Crystal; System; Theory; Remark; Average length of the bonds undergoing the stretching vibration [Å]
α-cristobalite SiO2(101) with 4.9 single silanols per nm²; "band of the Si-O stretch of OH bonded to Hf and Si (mixed with the motion of the slab's own bonds; one mode per cell) at the reacting site after the step Hf-O-H* + SiCl4 → Hf-O-SiCl3* + HCl (earlier: HfCl4 binds at O-H and loses Cl as HCl, then H2O replaces the grafted group's Cl with OH, releasing HCl (three times)), 1.6 nm² cell"; rev-vdW-DF2; the product may have lower forms; 1.686
otherwise hydrogen-covered silicon (110) face; band of the Si-H stretch of SiH bonded to three Si (one mode per cell) at the reacting site after the step SiH3* → SiH* + H2(g) (at two bonded surface atoms (Si-SiH3 and Si-H)), 1.3 nm² cell; GGA-PBEsol; the product may have lower forms; 1.507